DFT results

Calculations on LaAuTe2 (P-42_1m, no. 113) with r2SCAN+rVV10 yield a magnitude of C_Q(Au) of 103 MHz and a highest ν_NQR(Au) of 51.3 MHz.

With r²SCAN, we obtain for ScIrGa (Pnma, no. 62) a magnitude of C_Q(Ir) of 529 MHz and a highest ν_NQR(Ir) of 278 MHz.

With r²SCAN, we obtain for BaIrCu2 (R3m, no. 160) a magnitude of C_Q(Ir) of 502 MHz and a highest ν_NQR(Ir) of 251 MHz.

With r²SCAN, we obtain for NaHg2AlF8 (C2/m, no. 12) a magnitude of C_Q(Hg) of 147 MHz and a highest ν_NQR(Hg) of 73.9 MHz.

Calculations on MnAuZn2 (I4/mmm, no. 139) with r²SCAN yield a magnitude of C_Q(Au) of 113 MHz and a highest ν_NQR(Au) of 56.5 MHz.

With r2SCAN+rVV10, we obtain for SrHgNpBr6 (P312, no. 149) a magnitude of C_Q(Hg) of 1.57 MHz and a highest ν_NQR(Hg) of 0.786 MHz.

Calculations on LaAuGa3 (I4mm) with r²SCAN yield a magnitude of C_Q(Au) of 47.1 MHz and a highest ν_NQR(Au) of 23.6 MHz.

With r²SCAN, we obtain for SrIr2Ga2B (P4/mmm, no. 123) a magnitude of C_Q(Ir) of 431 MHz and a highest ν_NQR(Ir) of 215 MHz.